Computed values

r²SCAN+rVV10 shifted to the HSE06 gap gives Sr3CaBr6Cl2 (space group C2/m) a direct-transition absorption onset at α = 1 × 10⁴ cm⁻¹ of 5.94 eV, a computed blueshift of the absorption onset from the bandgap of 0.15 eV, a direct-transition absorption onset at α = 10 × 10⁴ cm⁻¹ of 6.47 eV, an α_direct at λ = 589 nm of 0.00 per μm and a η_max of an ideal 0.5 μm thick solar cell (direct transitions only) of 0.0 %. r²SCAN+rVV10 shifted to the HSE06 gap gives C4H4N8O2 (space group P21/c) a direct-transition absorption onset at α = 1 × 10⁴ cm⁻¹ of 3.44 eV, a computed blueshift of the absorption onset from the bandgap of 0.13 eV, a direct-transition absorption onset at α = 10 × 10⁴ cm⁻¹ of 3.47 eV, an α_direct at λ = 589 nm of 0.00 per μm and a η_max of an ideal 0.5 μm thick solar cell (direct transitions only) of 1.4 %. r²SCAN shifted to the HSE06 gap with spin–orbit coupling predicts that Sr2ZnO2IBr (space group I4mm) has a direct-transition absorption onset at α = 1 × 10⁴ cm⁻¹ of 4.29 eV, a computed blueshift of the absorption onset from the bandgap of 1.14 eV, a direct-transition absorption onset at α = 10 × 10⁴ cm⁻¹ of 5.13 eV, an α_direct at λ = 589 nm of 0.00 per μm and a η_max of an ideal 0.5 μm thick solar cell (direct transitions only) of 0.0 %. r²SCAN+rVV10 shifted to the HSE06 gap gives orthorhombic barium iodide (space group Pnma) a direct-transition absorption onset at α = 1 × 10⁴ cm⁻¹ of 4.82 eV, a computed blueshift of the absorption onset from the bandgap of 0.63 eV, a direct-transition absorption onset at α = 10 × 10⁴ cm⁻¹ of 5.16 eV, an α_direct at λ = 589 nm of 0.00 per μm and a η_max of an ideal 0.5 μm thick solar cell (direct transitions only) of 0.0 %.